Calculated properties

Sr4SbTe2Cl [I4/mmm, No. 139] (under biaxial strain of +2.4% in the (100) plane, other dimensions fixed) was studied in r2SCAN50, where its computed smallest direct gap equals 3.945 eV.